bixbyite In2O3 [Ia-3], Mo–Al defect pair (Mo_In–Al_In), charge +2, spin 1/2, on the In site with 6 O at a mean 2.18 Å and the In site with 6 O at a mean 2.19 Å, about C1 symmetry, nucleus: In with 6 O at 2.15 to 2.42 Å, 3.43 Å from the atom with the most spin / PBEsol on HSE06 geometries / indium-115 quadrupole coupling constant eQV_zz/h 208 MHz / net unpaired spin inside the atomic Voronoi polyhedron 0.002 electrons